Simulation summary

Q: What does r²SCAN give for a Zn atom (with a share of the trapped electrons; neighbours O at 1.92, 2.04 and 2.37 Å; nearest metal Ga at 2.51 Å; 3.38 Å from the defect) at interstitial H (charge -1; as a hydroxyl; nearest metals Zn at 2.5 Å, Ga at 2.5 Å, Zn at 2.5 Å, Ga at 2.6 Å and Ga at 3.0 Å) in a-Ga-Zn-O (cation ratio Ga:Zn = 1:1) (remark: a learned potential made the glass; metals trap two of the electrons; includes a lasting rearrangement of the glass)?
A: The defect-induced increase in the s-electron population of the atom's sphere is 0.12.

Q: What does r²SCAN give for an In atom (with a share of the trapped electrons; neighbours O at 2.09, 2.12, 2.27 and 2.54 Å; nearest metal Zn at 2.54 Å; 5.04 Å from the defect) at interstitial H (charge -1; as a hydroxyl; nearest metals Zn at 2.3 Å, Zn at 2.4 Å, Zn at 2.5 Å, Zn at 2.6 Å and In at 2.8 Å) in amorphous In-Ga-Zn-O (In:Ga:Zn = 2:1:3) (remark: a learned potential made the glass; metals trap two of the electrons, and in HSE06 such forms are almost never as stable as charge +1; includes a lasting rearrangement of the glass)?
A: The defect-induced increase in the s-electron population of the atom's sphere is 0.17.

Task: estimate the r²SCAN result for an In atom (with a share of the trapped electrons; neighbours O at 2.14, 2.17, 2.23 and 2.30 Å; nearest metal In at 2.92 Å; 1.81 Å from the defect) at an O vacancy holding one H (charge -1; as H on metal; the missing O was bonded to 4 In; nearest metals In at 1.8 Å, In at 1.9 Å, In at 2.1 Å, In at 2.8 Å and Ga at 3.7 Å) in amorphous In-Ga-Zn-O (In:Ga:Zn = 5:1:3) (remark: a learned potential made the glass; it may ionize in a larger cell; metals trap two of the electrons, and in HSE06 such forms are almost never as stable as charge +1).
Answer: defect-induced increase in the s-electron population of the atom's sphere 0.12

Task: estimate the r²SCAN result for an In atom (with a share of the trapped electrons; neighbours O at 2.14, 2.19, 2.20 and 2.29 Å; nearest metal Ga at 2.58 Å; 1.57 Å from the defect) at an O vacancy (charge 0; the missing O was bonded to 1 In, 2 Ga and 1 Zn; nearest metals In at 1.6 Å, Ga at 1.6 Å, Ga at 2.7 Å, Zn at 3.1 Å and Ga at 3.2 Å) in amorphous In-Ga-Zn-O (In:Ga:Zn = 3:2:1) (remark: a learned potential made the glass; the structure isn't a minimum in HSE06).
Answer: defect-induced increase in the s-electron population of the atom's sphere 0.14

Task: estimate the r²SCAN result for an In atom (with a share of the trapped electrons; neighbours O at 2.25, 2.26, 2.29 and 2.61 Å; nearest metal Ga at 2.73 Å; 2.8 Å from the defect) at interstitial H (charge -1; as a hydroxyl; nearest metals Ga at 2.5 Å, Ga at 2.5 Å, Ga at 2.8 Å, In at 2.8 Å and In at 3.0 Å) in amorphous In-Ga-Zn-O (In:Ga:Zn = 1:2:1) (remark: a learned potential made the glass; it may ionize in a larger cell; metals trap two of the electrons, and in HSE06 such forms are almost never as stable as charge +1; includes a lasting rearrangement of the glass).
Answer: defect-induced increase in the s-electron population of the atom's sphere 0.30

Q: What does r²SCAN give for a Zn atom (with a share of the trapped electrons; neighbours O at 1.94, 2.08 and 2.32 Å; H at 1.75 Å; nearest metal Ga at 2.53 Å; 1.33 Å from the defect) at an O vacancy holding one H (charge -1; as H on metal; the missing O was bonded to 1 In, 1 Ga and 2 Zn; nearest metals Zn at 1.3 Å, Ga at 1.9 Å, Zn at 1.9 Å, In at 2.6 Å and Ga at 3.2 Å) in a-InGaZnO4 cooled at a rate of 3 × 10¹² K/s (remark: a learned potential made the glass; it may ionize in a larger cell; metals trap two of the electrons, and in HSE06 such forms are almost never as stable as charge +1)?
A: The defect-induced increase in the s-electron population of the atom's sphere is 0.05.

Q: What does r²SCAN give for a Zn atom (with a share of the trapped electrons; neighbours O at 1.93 and 2.05 Å; nearest metal Zn at 2.37 Å; 1.65 Å from the defect) at an O vacancy with one H 3.2 Å away (charge -1; as H on metal; the missing O was bonded to 4 Zn; the metals nearest to the vacant site are Zn at 1.5 Å, Zn at 1.6 Å, Zn at 2.0 Å, Zn at 2.7 Å and Zn at 3.2 Å) in a-In-Zn-O (cation ratio In:Zn = 1:3) (remark: a learned potential made the glass; it may ionize in a larger cell; metals trap two of the electrons, and in HSE06 such forms are almost never as stable as charge +1)?
A: The defect-induced increase in the s-electron population of the atom's sphere is 0.13.

Task: estimate the r²SCAN result for an In atom (with a share of the trapped electrons; neighbours O at 2.06, 2.14 and 2.16 Å; nearest metal Ga at 2.66 Å; 1.77 Å from the defect) at an O vacancy with one H 2.3 Å away (charge -1; as H on metal; the missing O was bonded to 1 In, 1 Ga and 1 Zn; the metals nearest to the vacant site are Ga at 1.6 Å, In at 1.8 Å, Zn at 2.6 Å, Zn at 2.9 Å and Ga at 3.4 Å) in amorphous In-Ga-Zn-O (In:Ga:Zn = 2:1:1) (remark: a learned potential made the glass; metals trap two of the electrons, and in HSE06 such forms are almost never as stable as charge +1).
Answer: defect-induced increase in the s-electron population of the atom's sphere 0.08

Q: What does r²SCAN give for a Ga atom (with a share of the trapped electrons; neighbours O at 1.88, 1.92 and 1.93 Å; nearest metal Ga at 2.53 Å; 2.83 Å from the defect) at interstitial H (charge -1; as a hydroxyl; nearest metals Ga at 2.5 Å, Ga at 2.6 Å, In at 2.6 Å, Ga at 2.8 Å and In at 2.8 Å) in a-In-Ga-O (cation ratio In:Ga = 1:2) (remark: a learned potential made the glass; metals trap two of the electrons, and in HSE06 such forms are almost never as stable as charge +1; includes a lasting rearrangement of the glass)?
A: The defect-induced increase in the s-electron population of the atom's sphere is 0.08.